Compound, Space group, Functional, Result
VCo, P4/mmm, GGA-PBE, maximum atomic magnetic moment μ_max 0.23 μ_B; net magnetization 0.00 T; magnitude of the spin polarization at the Fermi level 0.0 %; energy of the lowest non-ferromagnetic order relative to the ferromagnetic state -1 meV per magnetic atom
LiBa2Mg3, R-3m, r²SCAN, calculated band gap 0.00 eV